crystal  space group  experiment  method  result
La4ON3  Pm-3m  -  r²SCAN  density 7.00 g/cm³; cohesive energy 6.08 eV/atom; states at Fermi level 0.20 per eV per atom
orthorhombic MgGeN2  Pna21  density 4.41 g/cm³ (X-ray density, X-ray powder diffraction)  r2SCAN+rVV10  density 4.44 g/cm³; cohesive energy 4.66 eV/atom